Calculations on the point defect Al_In (site 1 of 2) in CsInBr3 in R-3, #148 (substitution level 1/6) with LDA (remark: doubtful: it includes the strain energy of another functional's geometry) yield a substitutional energy of -1.10 eV.
With rev-vdW-DF2, we obtain for Hf substituting for Ti in TiTa6W in Pm-3 (1 in 4) (remark: doubtful: it includes the strain energy of another functional's geometry) a substitutional energy of 0.24 eV.